Calculated properties

1. cubic scandium(III) oxide, diffusion of oxygen-site nitrogen via oxygen vacancies, path: the lowest for long-range travel, charge +1: DFT-HSE06 (remark: a rival form or path lies close; not checked against measurements) activation volume for migration (positive when the barrier increases with pressure) 4.2 Å3, minimum ∂E<sub>m</sub>/∂ε<sub>biax</sub> over orientations, (001) plane, tensile strain positive -141 meV/%, highest slope of migration energy vs. tensile biaxial strain in the (001) plane among hop orientations 6 meV/%, lower limit over orientations of the slope of hopping barrier versus tensile strain, uniaxial loading along [110] -92 meV/%, largest (most positive) strain coefficient of the migration energy among orientations, under uniaxial tension along [110] 22 meV/%
2. zinc-blende indium(III) phosphide (F-43m, No. 216), silicon diffusing interstitially, path: the lowest for long-range travel, charge +2: DFT-PBEsol (remark: a rival form or path lies close; the same calculation in r2SCAN missed its lab check) activation volume for migration (positive when the barrier increases with pressure) 6.4 Å3, minimum ∂E<sub>m</sub>/∂ε<sub>biax</sub> over orientations, (001) plane, tensile strain positive -67 meV/%, highest slope of migration energy vs. tensile biaxial strain in the (001) plane among hop orientations 21 meV/%, lower limit over orientations of the slope of hopping barrier versus tensile strain, uniaxial loading along [110] -70 meV/%, largest (most positive) strain coefficient of the migration energy among orientations, under uniaxial tension along [110] 69 meV/%
3. hexagonal lanthanum(III) oxide (P-3m1, No. 164), diffusion of lanthanum-site gallium via lanthanum vacancies, path: the lowest for long-range travel within one plane, charge -3: DFT-r2SCAN (remark: a rival form or path lies close; not checked against measurements) activation volume for migration (positive when the barrier increases with pressure) 6.3 Å3, strain derivative of the migration barrier for biaxial strain in the (001) plane (tensile positive) 51 meV/%, lower limit over orientations of the slope of hopping barrier versus tensile strain, uniaxial loading along [100] -13 meV/%, largest (most positive) strain coefficient of the migration energy among orientations, under uniaxial tension along [100] 27 meV/%
4. ordered Hf<sub>0.5</sub>Zr<sub>0.5</sub>O<sub>2</sub> (Pc, No. 7), carbon diffusing interstitially, an ordered alloy, path: the lowest for long-range travel along one line, charge -2: DFT-r2SCAN (remark: a rival form or path lies close; not checked against measurements) activation volume for migration (positive when the barrier increases with pressure) -2.7 Å3, strain derivative of the migration barrier for biaxial strain in the (001) plane (tensile positive) -19 meV/%, slope of the hopping barrier versus tensile strain for uniaxial loading along [100] -15 meV/%
5. α-titanium, diffusion of titanium-site zirconium via titanium vacancies, path: the lowest for long-range travel: DFT-r2SCAN (remark: a rival form or path lies close; the same calculation in PBEsol missed its lab check) activation volume for migration (positive when the barrier increases with pressure) 0.3 Å3, strain derivative of the migration barrier for biaxial strain in the (001) plane (tensile positive) 23 meV/%, lower limit over orientations of the slope of hopping barrier versus tensile strain, uniaxial loading along [100] -10 meV/%, largest (most positive) strain coefficient of the migration energy among orientations, under uniaxial tension along [100] 31 meV/%
6. zinc-blende Si<sub>0.5</sub>Ge<sub>0.5</sub>, zinc diffusing interstitially, an ordered alloy, path: the lowest for long-range travel, charge +2: DFT-r2SCAN (remark: a rival form or path lies close; not checked against measurements) activation volume for migration (positive when the barrier increases with pressure) 3.7 Å3, strain derivative of the migration barrier for biaxial strain in the (001) plane (tensile positive) -25 meV/%, lower limit over orientations of the slope of hopping barrier versus tensile strain, uniaxial loading along [110] -18 meV/%, largest (most positive) strain coefficient of the migration energy among orientations, under uniaxial tension along [110] -7 meV/%
7. sapphire (aluminium oxide), indium diffusing interstitially, path: the lowest for long-range travel along one line, charge +1: DFT-HSE06 (remark: a rival form or path lies close; not checked against measurements) activation volume for migration (positive when the barrier increases with pressure) 2.6 Å3, strain derivative of the migration barrier for biaxial strain in the (001) plane (tensile positive) -309 meV/%, lower limit over orientations of the slope of hopping barrier versus tensile strain, uniaxial loading along [100] -163 meV/%, largest (most positive) strain coefficient of the migration energy among orientations, under uniaxial tension along [100] -10 meV/%
8. monoclinic HfO2 (P21/c), Co migration by the interstitial mechanism, path: the lowest for long-range travel along one line, charge +2: DFT-r2SCAN (remark: a change of spin could lower the barrier; a rival form or path lies close; not checked against measurements) activation volume for migration (positive when the barrier increases with pressure) 6.5 Å3
9. fcc gold, diffusion of gold-site aluminum via gold vacancies, path: the lowest for long-range travel: RPBE (remark: a rival form or path lies close; the same calculation in PBEsol missed its lab check) activation volume for migration (positive when the barrier increases with pressure) 3.6 Å3, minimum ∂E<sub>m</sub>/∂ε<sub>biax</sub> over orientations, (111) plane, tensile strain positive -33 meV/%, highest slope of migration energy vs. tensile biaxial strain in the (111) plane among hop orientations 2 meV/%, lower limit over orientations of the slope of hopping barrier versus tensile strain, uniaxial loading along [100] -23 meV/%, largest (most positive) strain coefficient of the migration energy among orientations, under uniaxial tension along [100] 8 meV/%
10. bixbyite In2O3 (Ia-3), B migration by the interstitial mechanism, path: the lowest for long-range travel, charge +3: DFT-PBEsol (remark: a rival form or path lies close; not checked against measurements) activation volume for migration (positive when the barrier increases with pressure) -2.1 Å3, minimum ∂E<sub>m</sub>/∂ε<sub>biax</sub> over orientations, (001) plane, tensile strain positive -71 meV/%, highest slope of migration energy vs. tensile biaxial strain in the (001) plane among hop orientations 82 meV/%, lower limit over orientations of the slope of hopping barrier versus tensile strain, uniaxial loading along [110] -45 meV/%, largest (most positive) strain coefficient of the migration energy among orientations, under uniaxial tension along [110] 101 meV/%
11. bcc molybdenum, diffusion of molybdenum-site palladium via molybdenum vacancies, path: the lowest for long-range travel: DFT-PBEsol (remark: this method missed its lab check) activation volume for migration (positive when the barrier increases with pressure) 0.2 Å3, minimum ∂E<sub>m</sub>/∂ε<sub>biax</sub> over orientations, (110) plane, tensile strain positive -73 meV/%, highest slope of migration energy vs. tensile biaxial strain in the (110) plane among hop orientations 67 meV/%, slope of the hopping barrier versus tensile strain for uniaxial loading along [100] -1 meV/%
12. IGZO (P2/m, No. 10), nitrogen diffusing interstitially, with its cations ordered, path: the lowest for long-range travel along one line, charge +3: DFT-HSE06 (remark: a rival form or path lies close; not checked against measurements) activation volume for migration (positive when the barrier increases with pressure) -3.8 Å3, strain derivative of the migration barrier for biaxial strain in the (001) plane (tensile positive) 70 meV/%, slope of the hopping barrier versus tensile strain for uniaxial loading along [100] 49 meV/%
13. wurtzite ZnO (P63mc), F migration by the vacancy mechanism, path: the lowest for long-range travel within one plane, on O's site, paired with a vacancy of O, charge +1: DFT-r2SCAN (remark: a rival form or path lies close; not checked against measurements) activation volume for migration (positive when the barrier increases with pressure) 12.0 Å3, strain derivative of the migration barrier for biaxial strain in the (001) plane (tensile positive) -72 meV/%, lower limit over orientations of the slope of hopping barrier versus tensile strain, uniaxial loading along [100] -33 meV/%, largest (most positive) strain coefficient of the migration energy among orientations, under uniaxial tension along [100] -5 meV/%
14. cubic Y2O3 (Ia-3), B migration by the interstitial mechanism, path: the lowest for long-range travel, charge +3: DFT-r2SCAN (remark: a rival form or path lies close; not checked against measurements) activation volume for migration (positive when the barrier increases with pressure) -3.3 Å3, minimum ∂E<sub>m</sub>/∂ε<sub>biax</sub> over orientations, (001) plane, tensile strain positive -66 meV/%, highest slope of migration energy vs. tensile biaxial strain in the (001) plane among hop orientations 84 meV/%, lower limit over orientations of the slope of hopping barrier versus tensile strain, uniaxial loading along [110] -39 meV/%, largest (most positive) strain coefficient of the migration energy among orientations, under uniaxial tension along [110] 92 meV/%
15. fcc iridium, diffusion of iridium-site gold via iridium vacancies, path: the lowest for long-range travel: RPBE (remark: the same calculation in PBEsol missed its lab check) activation volume for migration (positive when the barrier increases with pressure) 3.7 Å3, minimum ∂E<sub>m</sub>/∂ε<sub>biax</sub> over orientations, (111) plane, tensile strain positive -153 meV/%, highest slope of migration energy vs. tensile biaxial strain in the (111) plane among hop orientations -75 meV/%, lower limit over orientations of the slope of hopping barrier versus tensile strain, uniaxial loading along [100] -177 meV/%, largest (most positive) strain coefficient of the migration energy among orientations, under uniaxial tension along [100] 48 meV/%
16. cubic diamond (carbon), magnesium diffusing interstitially, path: the lowest for long-range travel, charge +2: DFT-r2SCAN (remark: this method missed its lab check) activation volume for migration (positive when the barrier increases with pressure) 1.4 Å3, strain derivative of the migration barrier for biaxial strain in the (001) plane (tensile positive) -68 meV/%, lower limit over orientations of the slope of hopping barrier versus tensile strain, uniaxial loading along [110] -176 meV/%, largest (most positive) strain coefficient of the migration energy among orientations, under uniaxial tension along [110] 108 meV/%
17. zinc-blende GaAs (F-43m), P migration by the vacancy mechanism, path: the lowest for long-range travel, on As's site, paired with a vacancy of As, charge -1: DFT-HSE06 (remark: the same calculation in r2SCAN missed its lab check) activation volume for migration (positive when the barrier increases with pressure) 10.3 Å3, minimum ∂E<sub>m</sub>/∂ε<sub>biax</sub> over orientations, (001) plane, tensile strain positive -179 meV/%, highest slope of migration energy vs. tensile biaxial strain in the (001) plane among hop orientations 103 meV/%, lower limit over orientations of the slope of hopping barrier versus tensile strain, uniaxial loading along [110] -118 meV/%, largest (most positive) strain coefficient of the migration energy among orientations, under uniaxial tension along [110] 106 meV/%
18. alpha-germanium, arsenic diffusing interstitially, path: the lowest for long-range travel, charge 0: DD-r2SCAN (remark: a rival form or path lies close; the same calculation in r2SCAN missed its lab check) activation volume for migration (positive when the barrier increases with pressure) 1.2 Å3, minimum ∂E<sub>m</sub>/∂ε<sub>biax</sub> over orientations, (001) plane, tensile strain positive -80 meV/%, highest slope of migration energy vs. tensile biaxial strain in the (001) plane among hop orientations 139 meV/%, lower limit over orientations of the slope of hopping barrier versus tensile strain, uniaxial loading along [110] -46 meV/%, largest (most positive) strain coefficient of the migration energy among orientations, under uniaxial tension along [110] 87 meV/%
19. β-gallia, platinum diffusing interstitially, path: the lowest for long-range travel along one line, charge +2: DFT-PBEsol (remark: a rival form or path lies close; not checked against measurements) activation volume for migration (positive when the barrier increases with pressure) -0.1 Å3, strain derivative of the migration barrier for biaxial strain in the (001) plane (tensile positive) -31 meV/%, slope of the hopping barrier versus tensile strain for uniaxial loading along [100] 38 meV/%
20. fluorite calcium fluoride, hydrogen diffusing interstitially, path: the lowest for long-range travel, charge -1: DFT-HSE06 (remark: a rival form or path lies close; not checked against measurements) activation volume for migration (positive when the barrier increases with pressure) 5.0 Å3, minimum ∂E<sub>m</sub>/∂ε<sub>biax</sub> over orientations, (001) plane, tensile strain positive -65 meV/%, highest slope of migration energy vs. tensile biaxial strain in the (001) plane among hop orientations -25 meV/%, lower limit over orientations of the slope of hopping barrier versus tensile strain, uniaxial loading along [110] -21 meV/%, largest (most positive) strain coefficient of the migration energy among orientations, under uniaxial tension along [110] -1 meV/%
21. silicon-I, diffusion of silicon-site tin via silicon vacancies, path: the lowest for long-range travel, charge -1: DFT-r2SCAN (remark: this method missed its lab check) activation volume for migration (positive when the barrier increases with pressure) -4.2 Å3, minimum ∂E<sub>m</sub>/∂ε<sub>biax</sub> over orientations, (001) plane, tensile strain positive -1 meV/%, highest slope of migration energy vs. tensile biaxial strain in the (001) plane among hop orientations 82 meV/%, lower limit over orientations of the slope of hopping barrier versus tensile strain, uniaxial loading along [110] -79 meV/%, largest (most positive) strain coefficient of the migration energy among orientations, under uniaxial tension along [110] 93 meV/%
22. wurtzite AlN (P63mc), Ga migration by the interstitial mechanism, path: the lowest for long-range travel within one plane, charge +3: DFT-PBEsol (remark: a rival form or path lies close; not checked against measurements) activation volume for migration (positive when the barrier increases with pressure) 5.6 Å3, strain derivative of the migration barrier for biaxial strain in the (001) plane (tensile positive) -29 meV/%, lower limit over orientations of the slope of hopping barrier versus tensile strain, uniaxial loading along [100] -34 meV/%, largest (most positive) strain coefficient of the migration energy among orientations, under uniaxial tension along [100] 21 meV/%
23. hexagonal close-packed ruthenium metal, boron diffusing interstitially, path: the lowest for long-range travel along one line: DFT-PBEsol (remark: this method missed its lab check) activation volume for migration (positive when the barrier increases with pressure) 1.9 Å3, strain derivative of the migration barrier for biaxial strain in the (001) plane (tensile positive) -308 meV/%, slope of the hopping barrier versus tensile strain for uniaxial loading along [100] -113 meV/%
24. θ-tantalum mononitride, diffusion of tantalum-site indium via tantalum vacancies, path: the lowest for long-range travel within one plane: RPBE (remark: a rival form or path lies close; not checked against measurements) activation volume for migration (positive when the barrier increases with pressure) 2.0 Å3, strain derivative of the migration barrier for biaxial strain in the (001) plane (tensile positive) -85 meV/%, lower limit over orientations of the slope of hopping barrier versus tensile strain, uniaxial loading along [100] -81 meV/%, largest (most positive) strain coefficient of the migration energy among orientations, under uniaxial tension along [100] 72 meV/%